Calculated properties

## Si(OSiH₃)₂(OH)–CH₃ + OH⁻(aq) (Si–C cleavage, low-k SiCOH cluster model), 1 M etchant, 3 more waters treated explicitly, associative channel
PBE0-D3(BJ)/SMD//B3LYP-D4 results
remark: this method missed its lab check
complexation free energy at 25 °C (reactant complex minus separated reactants): -11.6 kJ mol⁻¹
ΔG‡(TS1) vs. separated reactants (Si–O formation + H transfer, 25 °C): 59.0 kJ mol⁻¹
ΔG of the adduct intermediate with respect to the separate reactants at 25 °C: 33.5 kJ mol⁻¹
G(TS2) − ΣG(isolated reactants) for Si–C bond breaking with H transfer at 25 °C: 133.7 kJ mol⁻¹
free energy of the product complex with respect to the isolated reactants at 25 °C: -91.9 kJ mol⁻¹

## OH-terminated α-cristobalite SiO₂(101) (4.9 single silanols/nm²), etch step (*NH)3SiF + H2O(g) → (*NH)2SiF(OH) + *NH2 (H2O breaking the Si-N back bond; NH in place of three of the site's O neighbours), surface unit cell of 1.63 nm²
HSE06-D3(BJ)//r2SCAN+rVV10 results
remark: not checked against measurements
adsorption energy before reaction (negative if bound): -0.70 eV
reaction energy with the separated reactants as the zero of energy: 0.02 eV
best-site reaction energy, ΔEr, with the separated reactants as the zero of energy: -0.46 eV

## Pca2₁ Hf₀.₅Zr₀.₅O₂, Hf₁₆Zr₁₆O₆₄ SQS (one configuration), (011) film, in-plane strain 0% biaxial, single domain, long axis labelled 1, polarization axis labelled 3 with its sense taken from the fluorite parent
r2SCAN+rVV10 results
remark: not checked against measurements
33 component of the piezoelectric stress tensor e: -1.51 C/m2
31 component of the piezoelectric stress tensor e: -1.61 C/m2
32 component of the piezoelectric stress tensor e: -1.65 C/m2
15 component of the piezoelectric stress tensor e: -0.24 C/m2
24 component of the piezoelectric stress tensor e: 0.68 C/m2

## the gas-phase dissociative ionization e⁻ + AlH2(NH3) → AlH2⁺ + NH3 + 2 e⁻
B2GP-PLYP-D3(BJ)//ωB97X-D3(BJ) results
remark: not checked against measurements
thermochemical threshold at 0 K: 8.01 eV

## monoclinic Hf₀.₅Zr₀.₅O₂ (P21/c) alloyed with Ge at 6.25% of the metal sites, in-plane lattice fixed to the polar phase's (111) plane at -1% biaxial strain, most stable orientation of this phase, one Hf₁₅Zr₁₅Ge₂O₆₄ special quasirandom structure
r2SCAN+rVV10 results
remark: the monoclinic phase is strongly distorted
density: 7.816 g/cm³
effective polar phonon frequency: 301 cm⁻¹

## gaseous Mo(O2CH)2, name: bis(formato)molybdenum
r2SCAN-D4//ωB97X-D3(BJ) results
remark: not checked against measurements; a ground state's spin is unsure
adiabatic electron affinity EA_ad (anion undergoes rearrangement): 0.74 eV
vertical detachment energy of the rearranged negative ion: 2.89 eV

## polar orthorhombic (Pca21) ZrO2 with Ge on 6.25% of the cation sites, (111) film at 0% biaxial strain, one quasi-random Zr30Ge2O64 cell
r2SCAN+rVV10 results
density: 6.001 g/cm³
effective polar phonon frequency: 293 cm⁻¹

## amorphous HfO₂ surface with OH at an areal density of 6.7 nm⁻², surface O atom (bonded to Hf, and to Si of the adsorbate; accepting an H bond from O; level with the adsorbate-free surface's top heavy atom) beside the adsorbed product of the step O-H* + SiMe3(NMe2) → O-SiMe3* + HNMe2, adsorbed at an areal density of 0.84/nm²
PBEsol ΔSCF on r2SCAN+rVV10 geometries results
remark: its lab check passed, but had no case like this; one small patch, and a learned potential made the glass; the product may have lower forms
O 1s BE (vs. E_vac of the adsorbate-free surface, one-point calibration to experiment): 534.99 eV
EB(O 1s) − EB(substrate O 1s): 0.48 eV

## Pca2₁ ZrO₂ with 3.12% Ba on cation sites, compensated by vacancies on 1.56% of O sites, (111) epitaxial film, biaxial strain of -1%, alloy modelled by one Zr₃₁BaO₆₃ SQS, spatially uniform switching by oxygen transit through the metal planes, via Pbcm
r2SCAN+rVV10 results
volume per cation at the transition state: 33.28 Å3
calculated VBM–CBM gap (at the transition state): 4.0 eV

## Mn at the coherently matched interface of an h-BN bilayer with Cu(111), 1 solute per 0.66 nm², 1:1 surface unit cell match, twist angle 0°, BN strain 0.7% and 0.7%
r2SCAN+rVV10 results
remark: not checked against measurements; an idealized interface, with no sites tried inside the BN
free-surface segregation energy of a solute from a substitutional site in bulk Cu to the Cu fracture surface (negative if bound): -0.14 eV

## SiO₂/Al₀.₂₅Ga₀.₇₅N (polar faces), model's 7 Si atoms bonded to three O and one N in the amorphous SiO2 in a stack
PBEsol on HSE06 geometries results
remark: atoms' shifts narrowly missed their lab check; one small model of the interface; the frozen core made Si's shifts 12% too large in test molecules
mean initial-state Si 2p binding energy shift relative to the average in the amorphous SiO₂ interior: -0.14 eV
minimum initial-state ΔBE(Si 2p) vs. mean line in the a-SiO₂ interior: -0.67 eV
highest initial-state Si 2p CLS from the average line in the interior of the amorphous SiO₂: 0.68 eV

## In-doped wurtzite Al₀.₇₅Sc₀.₂₅N with In on 16.7% of cation sites, fully relaxed Al₂₈Sc₁₂In₈N₄₈ supercell, one special quasi-random structure
r2SCAN+rVV10 results
mean Born effective charge of Al, ⊥ c: 2.63 e
mean Z*zz of Al (z ∥ c): 2.72 e
mean Born effective charge of In, ⊥ c: 2.72 e
mean Z*zz of In (z ∥ c): 2.91 e
mean Born effective charge of Sc, ⊥ c: 2.99 e
mean Z*zz of Sc (z ∥ c): 3.27 e

## clean (0001) surface of ruthenium, surface Ru atom (bonded to 9 Ru, and to Cl and Al of the adsorbate; level with the adsorbate-free surface's top heavy atom) beside intact adsorbed AlMe2Cl, adsorbed at an areal density of 0.99/nm²
PBEsol ΔSCF on r2SCAN+rVV10 geometries results
remark: its lab check passed, but had no case like this; at best metastable, as a reacted form is lower
binding energy of the Ru 3d5/2 photoemission line (zero at the Fermi level, calibrated using one measured line): 279.74 eV
EB(Ru 3d5/2) − EB(substrate Ru 3d5/2): -0.25 eV

## bare amorphous Al2O3, reaction SiMe3(NMe2) → SiMe3* + NMe2* (dissociative adsorption), 1.11 nm² cell
r2SCAN+rVV10 results
remark: not checked against measurements; one patch of a glass that a learned potential made
reactant adsorption energy (negative if bound): -1.97 eV
E_rxn of the product vs. separated reactants: -2.20 eV
reaction energy (from the separated reactants to the product, at the best site found): -2.70 eV

## wurtzite BeO (space group P63mc), Ge on Be's site
hybrid DFT (HSE06) results
remark: not converged with the cell's size; the host's gap may be too narrow
charge-state transition level (4-/2-) referenced to the VBM: 8.30 eV
charge-state transition level (4-/2-) under the CBM: 1.26 eV

## V_N near the Si₃N₄/Al₀.₂₅Ga₀.₇₅N interface on the polar faces of Al₀.₂₅Ga₀.₇₅N, interface 2 between Al₀.₂₅Ga₀.₇₅N (N face, (0001̄)) and amorphous Si₃N₄, 3.7 Å into the Si₃N₄, 3 Si nearest neighbours
hybrid DFT (HSE06) results
remark: one site in one model
net spin polarization N↑ − N↓ in charge state +2: 1 μB
minimum Si–Si distance across the vacancy (q = +2): 2.95 angstrom
largest atomic Hirshfeld spin population, on Si, charge state +2: 0.30 μB

## one Ni atom replacing one Si atom 6.1 Å under the Si-terminated (111) face of CoSi₂
RPBE on rescaled rev-vdW-DF2 geometries results
remark: the same calculation in rev-vdW-DF2 missed its lab check on pure metals; the thin clean slab is slightly more stable with its upper planes slid
substitutional formation energy referenced to ferromagnetic solid Ni and to solid Si: 0.63 eV

## bare copper(111), bis(ethylcyclopentadienyl)ruthenium adsorbed on a full inhibitor layer of aniline (bound by aniline → C6H6N* + ½ H2; 5.4 per nm²), 1.48 nm² surface unit cell
r2SCAN+rVV10 results
remark: not checked against measurements
ΔE_ads for the molecularly adsorbed state (negative = stable): -0.47 eV

## nitrogen-decorated oxygen vacancy close to the a-Al₂O₃/bixbyite-In₂O₃(001) interface, z = 0.1 Å into amorphous Al₂O₃, with z = 0 at interface 1
DFT (r2SCAN) results
remark: one site in one model; one charge is only metastable; includes a wider rearrangement of the stack; the same calculation in HSE06 missed its lab check
charge-transition level (+2/+1) above the valence band edge of bixbyite In₂O₃: 2.09 eV

## gaseous ZrCl3, name: zirconium trichloride
ωB97M-V//ωB97X-D3(BJ) results
remark: not checked against measurements; a ground state's spin is unsure
adiabatic electron affinity (AEA): 1.42 eV
vertical electron detachment energy of the anion: 1.49 eV

## TiN(100) (clean surface), reaction [C4H7O]* + Ru(EtCp)2 → EtCp* + [C4H7O]Ru(EtCp)* (Ru(EtCp)2 = bis(ethylcyclopentadienyl)ruthenium) at a full inhibitor layer of butanal (bound by butanal → C4H7O* + ½ H2; 5.6 per nm²), in-plane cell area 1.78 nm², pressure of the gas 10 Pa
transition-state theory on rev-vdW-DF2//r2SCAN+rVV10 results
remark: not checked against measurements; a structure isn't fully relaxed; from a constrained structure, not a true saddle; the final products' energy is unknown; with estimated vibrations
log10 of the net turnover frequency in s⁻¹ at 150 °C, neglecting competing reactions: -86.0
log10 of the net turnover frequency in s⁻¹ at 250 °C, neglecting competing reactions: -69.7
log10 of the net turnover frequency in s⁻¹ at 350 °C, neglecting competing reactions: -58.6

## bare Co(0001), MoO2Cl2 adsorbed on a full inhibitor layer of aniline (bound by aniline → C6H6N* + ½ H2; 2.0 per nm²), less one molecule per cell,, 1.47 nm² cell
transition-state theory on r2SCAN+rVV10 results
remark: not checked against measurements; with estimated vibrations
Arrhenius activation energy of molecular desorption at 400 °C: 2.82 eV
log10(A_des / s⁻¹) for molecular desorption at 400 °C: 17.2
log10 of the rate constant for non-dissociative desorption in s⁻¹ at 250 °C: -10.0
log10 of the rate constant for non-dissociative desorption in s⁻¹ at 400 °C: -3.9
log10 of the rate constant for non-dissociative desorption in s⁻¹ at 550 °C: -0.1

## gaseous As(CF3)3, name: tris(trifluoromethyl)arsine
ωB97M-V//ωB97X-D3(BJ) results
As 4p weight in the hole orbital created by vertical ionization: 58 %
F 2p weight in the hole orbital created by vertical ionization: 18 %
As 4s weight in the hole orbital created by vertical ionization: 12 %
C 2p weight in the hole orbital created by vertical ionization: 7 %
root-mean-square orbital radius r_rms of the electron removed by vertical ionization: 1.8 angstrom

## the gas-phase dissociation InMe2(SiH3) → InMe(SiH3) + CH3
CCSD(T)//ωB97X-D3(BJ) results
remark: not checked against measurements
dissociation energy at 0 K: 2.68 eV

## H interstitial near the interface of SiO₂ and Si₀.₅Ge₀.₅(001) strained to Si, 2.1 Å inside the Si₀.₅Ge₀.₅ from interface no. 1, bonded to 2 Si for the +1 charge state, to 1 Si for the -1 charge state
TASK results
remark: one site in one model; one charge is only metastable; includes a wider rearrangement of the stack; its depth differs with its charge; the same calculation in HSE06 missed its lab check
E(0/-1) − EV, with EV of Si₀.₅Ge₀.₅: -0.03 eV

## aqueous-phase conversion of [Ru(H₂O)₆]³⁺ to [Ru(C₅HF₆O₂)(H₂O)₄]²⁺ by uptake of C₅HF₆O₂⁻ and loss of 2 H₂O, ligand, in any protonation state: hexafluoroacetylacetonate
ωB97M-V/C-PCM//B3LYP-D4 with no outer waters results
remark: the same calculation in ωB97M-V/SMD missed its lab check
log10 of the stability constant at 25 °C: 21.7

## β-Si₃N₄(0001) covered with NH₂ (6.0 nm⁻²) and NH (6.0 nm⁻²), band of the antisymmetric Si-C stretch of CH3 bonded to Si (mixed with the rock of CH3 bonded to Si; one mode per cell) at the reacting site after the step N-H* + SiMe3Cl → N-SiMe3* + HCl, 1.5 nm² supercell
DFT (PBEsol) results
remark: not checked against measurements; the product may have lower forms
IR intensity per cell from the dynamic dipole normal to the surface: 0.2 km/mol

## B2 AlRu (space group Pm3̄m), Al-site Mn (Mn_{Al})
DFT (r2SCAN) results
remark: not checked against measurements
trace of the relaxation volume tensor: -0.2 Å3
local magnetic moment on the solute atom: 3.0 μB
total magnetization change on defect formation: 1.9 μB
strain derivative of the formation energy under tensile biaxial strain in the (001) plane: 4 meV/%
∂E_form/∂ε for [100] uniaxial loading with free lateral relaxation, tensile strain positive: 1 meV/%

## BaF(H₂O)₇⁺ (aq), dodecahedral, S = 0
ωB97M-V/SMD//B3LYP-D4 with 12 explicit outer waters results
net IAO charge on the outer-sphere waters: 0.29 e

## Si, substitutional Pt impurity neighboring a substitutional C impurity (Pt_{Si}–C_{Si}), charge -1, spin 1/2, about Cs symmetry, nucleus: Si with 4 Si at 2.35 to 2.37 Å, 5.96 Å from the atom with the most spin, mean of 2 alike
hybrid DFT (HSE06) results
remark: the isotropic part lacks core polarization
eigenvalue of A(²⁹Si) closest to zero: -20.2 MHz
intermediate-magnitude principal value of the ²⁹Si hyperfine tensor: -20.7 MHz
largest-magnitude principal value of the ²⁹Si hyperfine tensor: -27.0 MHz

## H adatom on the mixed Al/Ir-terminated IrAl(110) surface, H coverage 9.8 atoms/nm² (5 per cell), most weakly bound adatom at its most stable site, the rest staying adsorbed
rev-vdW-DF2 results
maximum host-atom displacement induced by all H atoms in the cell: 0.12 angstrom
host deformation energy E_def (per cell, all H atoms combined): 0.26 eV

## aqueous cleavage of the Si-C bond of Si(OH)3-CH2NH2 (a cluster model of a low-k film, as made or after a plasma) by F⁻, 1 M etchant, 3 more waters treated explicitly, associative channel
B3LYP-D4/C-PCM results
remark: this method missed its lab check
Gibbs free energy increase at 25 °C between the two points that define the ωB97M-V barrier: 121.6 kJ mol⁻¹